Q: What does r²SCAN+rVV10 give for the reaction O-H* + ZnEt2 → O-ZnEt* + C2H6 (first ligand exchange) on GaAs (110) surface, OH:Ga = 1:1 and H:As = 1:1 in the top layer, OH on Ga and H on As (1.35 nm² cell)?
A: The Zn-O bond length of the newly formed bond in the product is 1.81 Å.